Computed values

HSE06 run on HfZrO₄ [Pc], Ag dopant on a Hf site, polar orthorhombic phase, Hf and Zr in alternate (001) planes, charge +1, spin 1, about C1 symmetry, nucleus: Hf with 7 O at 2.03 to 2.24 Å, 2.24 Å from the atom with the most spin (remark: hardly checked against measurements for such a metal; a lower, rearranged state exists; the isotropic part lacks core polarization) finished: smallest-magnitude principal value of the ¹⁷⁷Hf hyperfine tensor = -6.38 MHz, ¹⁷⁷Hf principal hyperfine coupling constant (middle by magnitude) = -6.52 MHz, principal component of A(¹⁷⁷Hf) with the largest absolute value = -7.18 MHz
HSE06 run on HfSiO₄ [I4₁/amd], Ti dopant on a Hf site, charge -2, spin 1, about Cs symmetry, nucleus: Hf with 8 O at 2.06 to 2.36 Å, 3.51 Å from the atom with the most spin (remark: hardly checked against measurements for such a metal; the isotropic part lacks core polarization) finished: smallest-magnitude principal value of the ¹⁷⁷Hf hyperfine tensor = 4.50 MHz, ¹⁷⁷Hf principal hyperfine coupling constant (middle by magnitude) = 4.76 MHz, principal component of A(¹⁷⁷Hf) with the largest absolute value = 4.98 MHz
HSE06 run on baddeleyite-type HfO₂, C dopant on an O site neighboring a Nb dopant on a Hf site, charge 0, spin 1/2, on the O site with 4 Hf at a mean 2.20 Å, about C1 symmetry, nucleus: Hf with 6 O at 2.03 to 2.25 Å and 1 C at 2.37 Å, 2.37 Å from the atom with the most spin (remark: hardly checked against measurements for such a metal; this charge is never the stable one; the isotropic part lacks core polarization) finished: smallest-magnitude principal value of the ¹⁷⁷Hf hyperfine tensor = 60.9 MHz, ¹⁷⁷Hf principal hyperfine coupling constant (middle by magnitude) = 62.5 MHz, principal component of A(¹⁷⁷Hf) with the largest absolute value = 97.5 MHz
HSE06 run on α-Al2O3 [R-3c], Hf on Al's site next to N on O's site, charge -1, spin 1/2, about C1 symmetry, nucleus: Hf with 1 N at 2.05 Å and 5 O at 2.06 to 2.21 Å, part of the defect and with the most spin (remark: hardly checked against measurements for such a metal; the orbital term is left out, and may be large; the isotropic part lacks core polarization) finished: smallest-magnitude principal value of the ¹⁷⁷Hf hyperfine tensor = -42.2 MHz, ¹⁷⁷Hf principal hyperfine coupling constant (middle by magnitude) = -51.5 MHz, principal component of A(¹⁷⁷Hf) with the largest absolute value = -105 MHz